Within DD-PBE0 on HSE06 geometries, Cu on Si's site in 4H-SiC (P63mc) (4H polytype, charge -1, spin 1, on the hexagonal site of Si, about C3v symmetry, nucleus: Si with 4 C at 1.84 to 1.90 Å, 3.14 Å from the atom with the most spin, mean of 3 alike) (remark: not fully relaxed; the isotropic part lacks core polarization) is found to have an isotropic part of the ²⁹Si hyperfine tensor of 8.32 MHz and a ²⁹Si anisotropic hyperfine parameter b (with A∥ = a + 2b) of 0.20 MHz. Sn on Si's site next to interstitial Fe in diamond cubic Si (Fd-3m) (charge +1, spin 3/2, about C2v symmetry, nucleus: Si with 4 Si at 2.34 to 2.41 Å and 1 Fe at 2.77 Å, 2.77 Å from the atom with the most spin, mean of 4 alike) was studied in DD-PBE0 on HSE06 geometries (remark: the isotropic part lacks core polarization), where its isotropic part of the ²⁹Si hyperfine tensor equals -5.11 MHz and its ²⁹Si anisotropic hyperfine parameter b (with A∥ = a + 2b) equals -0.45 MHz.